Task: estimate the DFT-LDA result for a nanosheet of monoclinic Ta2CrS5Se [#8] (2L).
Answer: electronic DOS in a window of about ±0.2 eV centered on the Fermi energy 0.590 states/eV per atom, spin polarization around the Fermi energy -56.71 % and largest single-site spin moment (m_max) 1.617 μ_B

Task: estimate the GGA-PBEsol result for the (11-20) hexagonal Ti4AuInC2 surface [#187] (7.7 Å thick film).
Answer: electronic DOS in a window of about ±0.2 eV centered on the Fermi energy 0.758 states/eV per atom

Q: What does GGA-PBEsol give for the (100) orthorhombic AgCuAu2Sn2 surface [#71] (4.0 Å thick film) (remark: doubtful)?
A: The electronic DOS in a window of about ±0.2 eV centered on the Fermi energy is 0.371 states/eV per atom.

Task: estimate the GGA-PBEsol result for the (10-10) trigonal Ni2CuIn2 surface [#164] (7.1 Å thick film) (remark: doubtful).
Answer: electronic DOS in a window of about ±0.2 eV centered on the Fermi energy 0.592 states/eV per atom

Q: What does HSE06 hybrid DFT give for the (101) tetragonal Ta5RhPt4 surface [#123] (11.1 Å thick film)?
A: The electronic DOS in a window of about ±0.2 eV centered on the Fermi energy is 0.645 states/eV per atom.

Task: estimate the DFT-LDA result for the (10-10) hexagonal Ti2CoGa3 surface [#194] (13.0 Å thick film).
Answer: electronic DOS in a window of about ±0.2 eV centered on the Fermi energy 1.153 states/eV per atom, spin polarization around the Fermi energy -2.02 % and largest single-site spin moment (m_max) 0.342 μ_B

Task: estimate the GGA-PBEsol result for tetragonal Ag5SF4 [#87].
Answer: electronic DOS in a window of about ±0.2 eV centered on the Fermi energy 0.454 states/eV per atom, elastic modulus C11 97.46 GPa, elastic modulus C12 61.25 GPa, elastic modulus C13 55.85 GPa, elastic modulus C33 111.0 GPa and elastic modulus C44 -1.53 GPa

Task: estimate the MS0 result for the (10-10) surface of NiCuAl4 [P-3m1] (7.3 Å film).
Answer: electronic DOS in a window of about ±0.2 eV centered on the Fermi energy 0.412 states/eV per atom

Q: What does HSE06 hybrid DFT give for the (11-20) hexagonal Sc2SbTe surface [#194] (10.2 Å thick film)?
A: The electronic DOS in a window of about ±0.2 eV centered on the Fermi energy is 0.440 states/eV per atom.

Task: estimate the optB88-vdW result for the (0001) hexagonal MoIr3 surface [#194] (4.4 Å thick film).
Answer: electronic DOS in a window of about ±0.2 eV centered on the Fermi energy 1.109 states/eV per atom

Task: estimate the r2SCAN meta-GGA result for the (10-10) surface of Sc6RuGa2 [P-62m] (6.6 Å film).
Answer: electronic DOS in a window of about ±0.2 eV centered on the Fermi energy 1.274 states/eV per atom

Q: What does MVS give for the (001) orthorhombic WPt2 surface [#63] (6.8 Å thick film)?
A: The electronic DOS in a window of about ±0.2 eV centered on the Fermi energy is 0.579 states/eV per atom.

Task: estimate the GGA-PBEsol result for the (110) cubic LiBa2RuO6 surface [#225] (5.6 Å thick film).
Answer: electronic DOS in a window of about ±0.2 eV centered on the Fermi energy 0.336 states/eV per atom, spin polarization around the Fermi energy 59.76 % and largest single-site spin moment (m_max) 0.449 μ_B

Task: estimate the r2SCAN+rVV10 result for the (11-20) trigonal La6Ag2Zn surface [#164] (10.9 Å thick film).
Answer: electronic DOS in a window of about ±0.2 eV centered on the Fermi energy 1.125 states/eV per atom

Task: estimate the r2SCAN+SOC result for the (100) orthorhombic TaPd2 surface [#71] (4.3 Å thick film).
Answer: electronic DOS in a window of about ±0.2 eV centered on the Fermi energy 0.859 states/eV per atom

Task: estimate the GGA-PBEsol result for tetragonal Cu2Al5 [#139].
Answer: electronic DOS in a window of about ±0.2 eV centered on the Fermi energy 0.379 states/eV per atom

Q: What does GGA-PBEsol give for the (11-20) hexagonal Ti2PtAgAl2 surface [#187] (8.8 Å thick film)?
A: The electronic DOS in a window of about ±0.2 eV centered on the Fermi energy is 0.932 states/eV per atom.

Q: What does HSEsol give for a (100) film of In2Te (about 9 Å thick, with Ag for the outermost In)?
A: The electronic DOS in a window of about ±0.2 eV centered on the Fermi energy is 0.312 states/eV per atom.

Task: estimate the r2SCAN meta-GGA result for the (10-10) hexagonal MoNiAs surface [#189] (5.2 Å thick film).
Answer: electronic DOS in a window of about ±0.2 eV centered on the Fermi energy 0.940 states/eV per atom

Task: estimate the r2SCAN meta-GGA result for the (110) cubic V3Mo surface [#225] (4.2 Å thick film).
Answer: electronic DOS in a window of about ±0.2 eV centered on the Fermi energy 1.579 states/eV per atom

Q: What does HISS give for the (10-10) hexagonal Ti3Cu4Si2 surface [#189] (5.2 Å thick film)?
A: The electronic DOS in a window of about ±0.2 eV centered on the Fermi energy is 0.540 states/eV per atom.

Task: estimate the vdW-DF-C09 result for the (101) surface of V8Au [I4/mmm] (11.6 Å film).
Answer: electronic DOS in a window of about ±0.2 eV centered on the Fermi energy 1.244 states/eV per atom

Task: estimate the r2SCAN meta-GGA result for the (001) monoclinic Ba8AuIn2 surface [#12] (22.7 Å thick film).
Answer: electronic DOS in a window of about ±0.2 eV centered on the Fermi energy 1.005 states/eV per atom

Task: estimate the r2SCAN meta-GGA result for Ta2Co6B [Fm-3m].
Answer: electronic DOS in a window of about ±0.2 eV centered on the Fermi energy 0.418 states/eV per atom, spin polarization around the Fermi energy -86.72 % and largest single-site spin moment (m_max) 0.262 μ_B